r2SCAN+rVV10 gives the band of the O-H stretch of weakly hydrogen-bonded OH bonded to Si (the highest in wavenumber of 3 such; 2 modes per cell) at the reacting site after the step Zr-O-H* + HfCl4 → Zr-O-HfCl3* + HCl (earlier: ZrCl4 binds at O-H and loses Cl as HCl, then H2O replaces the grafted group's Cl with OH, releasing HCl (three times)) on α-cristobalite SiO2(101) with 4.9 single silanols per nm² (1.6 nm² cell) (remark: such values missed their lab check in r2SCAN+rVV10; the product may have lower forms; rough for a hydrogen-bonded group) an anharmonic wavenumber (Morse estimate) of 3572 cm-1.
r2SCAN+rVV10 gives the band of the symmetric N-H stretch of weakly hydrogen-bonded NH2 bonded to Hf and Si (the lower in wavenumber of 2 such; one mode per cell) at the reacting site after the step N-HfCl2(NH2)* + NH3 → N-HfCl(NH2)2* + HCl (earlier: HfCl4 binds at N-H and loses Cl as HCl, then NH3 replaces the grafted group's Cl with NH2, releasing HCl) on (0001)-oriented β-Si3N4 with 6.0 NH2 and 6.0 NH surface species per nm² (simulation cell of 1.5 nm²) (remark: such values missed their lab check in r2SCAN+rVV10; the product may have lower forms; rough for a hydrogen-bonded group) an anharmonic wavenumber (Morse estimate) of 3220 cm-1.
r2SCAN+rVV10 predicts that the band of the O-H stretch of hydrogen-bonded OH bonded to two Al (the higher in wavenumber of 2 such; one mode per cell) at the reacting site before the step O-SiMe3* + ZnEt2 → O-ZnEt* + SiMe3Et (earlier: SiMe3(NMe2) binds at O-H and loses NMe2 as HNMe2) on hydroxylated alpha-Al2O3 (0001) carrying 15.3 × 10¹⁴ bridging OH/cm² (simulation cell of 1.4 nm²) (remark: such values missed their lab check in r2SCAN+rVV10; rough for a hydrogen-bonded group) has an anharmonic wavenumber (Morse estimate) of 3665 cm-1.